Calculated properties

r2SCAN with semicore states run on amorphous InGaZnO4 quenched at 3 K/ps, O atom (bonded to 2 In and 2 Zn at 2.04 to 2.22 Å), quenched, defect-free, sample ID 3 (remark: such values missed their lab check; a learned potential made the glass; the sign means little, as η is near 1) finished: ¹⁷O quadrupolar coupling constant C_Q = -1.65 MHz